Calculated properties

According to PBE+D3, In2AlSrLiP4 in P-42m, #111 (remark: doubtful: the cell and its end members may not have kept one structure) has a mixing energy relative to LiSrIn3P4 and LiSrAl3P4 in the P-43m structure of -12.76 meV/atom.